First-principles data

Ni3Au (P63/mmc, no. 194)
functional: MACE-MPA-0 (machine-learned potential)
elastic stiffness c44: 50.83 GPa
Voigt-Reuss-Hill Poisson ratio ν_VRH: 0.346
longitudinal wave speed c_L in a polycrystal: 4.425 km s⁻¹
S-wave velocity of the polycrystalline material: 2.146 km s⁻¹
Debye temperature (elastic): 307.6 K